According to r2SCAN on HSE06 geometries, the (Nb_{Zr}–N_{O}) defect complex in monoclinic ZrO2 [No. 14] (charge -1, spin 1/2, on the O site with 4 Zr at a mean 2.21 Å, about C1 symmetry, nucleus: Zr with 7 O at 2.05 to 2.28 Å, 3.43 Å from the atom with the most spin) (remark: hardly checked against measurements for such a metal; the isotropic part is numerically unsure by about 3 MHz; the isotropic part lacks core polarization; in a test radical the isotropic part was over 25% off the all-electron value) has an isotropic ⁹¹Zr HFCC of -7.53 MHz.

According to DD-PBE0 on HSE06 geometries, the (H_{i}–Y_{Hf}) defect complex in HfZrO4 [No. 7] (polar orthorhombic phase, Hf and Zr in alternate (001) planes, charge +1, spin 1/2, about C1 symmetry, nucleus: Zr with 7 O at 2.09 to 2.27 Å, 2.11 Å from the atom with the most spin) (remark: the isotropic part is numerically unsure by about 3 MHz; the isotropic part lacks core polarization) has an isotropic ⁹¹Zr HFCC of 10.0 MHz.